We ran r2SCAN+rVV10 on D0a Ni3Nb and found that its ρ is 9.36 g cm⁻³, its decomposition energy ΔEd (compound minus competing phases) is -82 meV atom⁻¹, its cohesive energy Ec is 5.66 eV atom⁻¹ and its density of states at the Fermi energy is 0.62 per eV per atom. When Tl7Pu [Fm-3m, cubic] is calculated with r²SCAN, the average volume per atom is 28.7 Å³/atom. We ran r²SCAN on a (101)-oriented surface of chalcopyrite copper thiogallate and found that its surface energy σ is 0.59 J/m². When CuPbAsO4 [P-1, triclinic] is calculated with a fit to the RPA's screening (on r2SCAN's bands), the screening parameter is 1.29 Å⁻¹. When W4LaO12 [Im-3m, cubic] is calculated with r2SCAN+U, the formation energy is -2.42 eV atom⁻¹. We ran r2SCAN+rVV10 on CdAs4 [P2_1/c, monoclinic] and found that its equilibrium crystal shape (ECS) elongation is 1.06, its equilibrium morphology flatness is 1.28, its area fraction of the dominant facet family in the Wulff shape is 22 %, its ⟨γ⟩_Wulff is 0.579 J/m², its energy of formation of a 5 nm nanocrystal is 0.038 eV atom⁻¹ and its Wulff shape sphericity Ψ is 0.93. When Y3InC [Pm-3m] is calculated with r²SCAN, the average volume per atom is 23.8 Å³/atom. When Ga8In7VSb16 [I-42m, tetragonal] is calculated with r2SCAN+rVV10, the bulk modulus K is 51 GPa.